compound & space group & method & result & observed \\
\hline
Cd$_{2}$Sn$_{2}$As$_{3}$P & C2, monoclinic & r²SCAN+rVV10 & density 5.47 g/cm^3; energy relative to competing phases 2 meV/atom; cohesive energy of the solid 2.95 eV per atom & - \\
Ba2ZnSe3 & Pnma & r2SCAN & density 5.31 g/cm^3; energy relative to competing phases -5 meV/atom; cohesive energy of the solid 4.07 eV per atom & - \\
Ba$_{3}$Ga(BO$_{3}$)$_{3}$ & R$\bar{3}$, rhombohedral & r2SCAN & density 5.20 g/cm^3; energy relative to competing phases 0 meV/atom; cohesive energy of the solid 6.17 eV per atom & - \\
V$_{2}$PtN & P6$_{3}$/mmc, hexagonal & r2SCAN & density 11.14 g/cm^3; energy relative to competing phases 71 meV/atom; cohesive energy of the solid 5.90 eV per atom; total density of states (TDOS) at E$_{F}$ 0.64 per eV per atom & - \\
Nb$_{2}$Mn$_{3}$Co & P6$_{3}$/mmc, hexagonal & r2SCAN & density 8.10 g/cm^3; energy relative to competing phases 40 meV/atom; cohesive energy of the solid 4.63 eV per atom; total density of states (TDOS) at E$_{F}$ 0.79 per eV per atom & - \\
CaCu$_{2}$Zn$_{9}$ & I4$_{1}$/amd, tetragonal & r2SCAN & density 6.95 g/cm^3; energy relative to competing phases -19 meV/atom; cohesive energy of the solid 2.14 eV per atom; total density of states (TDOS) at E$_{F}$ 0.34 per eV per atom & - \\
B1 lutetium monoselenide & - & r2SCAN & density 9.49 g/cm^3; energy relative to competing phases 61 meV/atom; total density of states (TDOS) at E$_{F}$ 0.46 per eV per atom & - \\
RaSrNBr & R$\bar{3}$m, rhombohedral & r²SCAN+rVV10 & density 6.14 g/cm^3; energy relative to competing phases 20 meV/atom; cohesive energy of the solid 3.89 eV per atom & - \\
CuScSe$_{2}$ & I$\bar{4}$2d, tetragonal & r²SCAN+rVV10 & density 4.63 g/cm^3; energy relative to competing phases 179 meV/atom; cohesive energy of the solid 4.54 eV per atom & CuScSe2 (trigonal, P-3): density = 5.39 g/cm³ (X-ray) \\
CaMgSn$_{2}$O$_{6}$ & P4/mmm, tetragonal & r2SCAN & density 5.16 g/cm^3; energy relative to competing phases 422 meV/atom; cohesive energy of the solid 4.70 eV per atom & - \\
InAsS3 & Cmc21 & rev-vdW-DF2 & density 4.33 g/cm^3; energy relative to competing phases 10 meV/atom & - \\
Ba$_{2}$ScSbO$_{6}$ & Fm$\bar{3}$m, cubic & r²SCAN+rVV10 & density 6.49 g/cm^3; energy relative to competing phases -150 meV/atom; cohesive energy of the solid 5.90 eV per atom & Ba2ScSbO6 (tetragonal): density = 6.54 g/cm³ \\
Ba2CaI6 & P21/c & r²SCAN+rVV10 & density 4.74 g/cm^3; energy relative to competing phases 10 meV/atom; cohesive energy of the solid 3.71 eV per atom & - \\
MgBe2N2 & P-3m1 & r2SCAN & density 3.09 g/cm^3; energy relative to competing phases -93 meV/atom; cohesive energy of the solid 4.99 eV per atom & - \\
HfMn & Pm-3m & r2SCAN & density 10.86 g/cm^3; energy relative to competing phases 142 meV/atom; cohesive energy of the solid 4.80 eV per atom; total density of states (TDOS) at E$_{F}$ 1.65 per eV per atom & - \\
wurtzite copper(I) iodide & - & r2SCAN & density 5.79 g/cm^3; energy relative to competing phases 24 meV/atom; cohesive energy of the solid 2.77 eV per atom & CuI (F-43m): cohesive energy = 2.66 eV per atom (heats of formation); CuI (cubic, F-43m): density = 5.62 g/cm³ \\